[r2SCAN+rVV10] bare Cu(111), reaction [C6H5S]* + HfCp(NMe2)3 → NMe2* + [C6H5S]Hf(C5H5)(NMe2)2 (HfCp(NMe2)3 = (cyclopentadienyl)tris(dimethylamido)hafnium) at a full inhibitor layer of benzenethiol (bound by PhSH → C6H5S* + ½ H2; 5.4 per nm²), less one molecule per cell,, 1.48 nm² cell (remark: not checked against measurements; a higher saddle may lie on the way; a surface atom is drawn up, over an unknown barrier; an inhibitor lifts off the surface, over an unknown barrier; from a constrained structure, not a true saddle): saddle-point energy relative to the isolated reactants = 1.57 eV, activation energy E_a referenced to the adsorbed state = 2.26 eV
[r2SCAN+rVV10] bare (110) face of molybdenum, reaction Mo(PhEt)2 → C16H19Mo* + H* (by C-H scission; Mo(PhEt)2 = bis(ethylbenzene)molybdenum) at a full inhibitor layer of butanethiol (bound by BuSH → C4H9S* + ½ H2; 5.9 per nm²), 1.54 nm² of surface per supercell (remark: not checked against measurements; a structure isn't fully relaxed; from a constrained structure, not a true saddle; the inhibitors move aside, over an unknown barrier): saddle-point energy relative to the isolated reactants = 4.23 eV, E_TS(inhibited) − E_TS(uninhibited), each at its best site = 7.76 eV
[r2SCAN+rVV10] wz-CoO(0001) with 5.7 bridging OH nm⁻², as a model of the native oxide on cobalt, reaction [C5H7O2]* + Hf(NMe2)4 → NMe2* + [C5H7O2]Hf(NMe2)3* (Hf(NMe2)4 = tetrakis(dimethylamido)hafnium) at a full inhibitor layer of acetylacetone (enol) (bound by Hacac + OH* → C5H7O2* + H2O; 2.8 per nm²), 1.40 nm² of surface per supercell (remark: not checked against measurements; a higher saddle may lie on the way; an unconfirmed saddle; other bonds change too): saddle-point energy relative to the isolated reactants = 2.34 eV, activation energy E_a referenced to the adsorbed state = 3.10 eV
[optB88-vdW//r2SCAN+rVV10] amorphous Si3N4 with 4.3 NH2 and 4.3 NH per nm², reaction N-[C3H7Cl2Si]* + Ru(EtCp)2 → N-Ru(EtCp)* + [C3H7Cl2Si]EtCp (Ru(EtCp)2 = bis(ethylcyclopentadienyl)ruthenium) at a full inhibitor layer of trichloro(propyl)silane (bound by Si(nPr)Cl3 + H* → SiC3H7Cl2* + HCl; 2.6 per nm²), 1.16 nm² cell (remark: not checked against measurements; from a constrained structure, not a true saddle; its edge-sharing tetrahedra may be unusually reactive; one patch of a glass that a learned potential made; the slab has a lower form): saddle-point energy relative to the isolated reactants = 5.05 eV, activation energy E_a referenced to the adsorbed state = 6.23 eV